DFT results

When Ba4As2O (space group Cmce) is calculated with r²SCANh, the calculated band-gap energy is 1.6 eV.

We ran r2SCAN on Rb2TlGaTe4 (space group C2/c) and found that its calculated band-gap energy is 1.0 eV.

We ran HSE06 on Rb2HgTe2 (space group Ibam) and found that its calculated band-gap energy is 2.1 eV.

We ran HSE06 on zirconium monochloride (ZrCl) (space group R-3m) and found that its calculated band-gap energy is 0.0 eV.

We ran HSE06 on Bi3Te3BrCl2 (space group P63cm) and found that its calculated band-gap energy is 1.8 eV.

We ran HSEsol on InSnI2Cl (space group Cm) and found that its calculated band-gap energy is 2.3 eV.

We ran PBE0 on matlockite-type strontium fluoroiodide and found that its calculated band-gap energy is 6.1 eV.

We ran DD-RSH-CAM on Li2MgS2 (space group P63mc) and found that its calculated band-gap energy is 5.7 eV.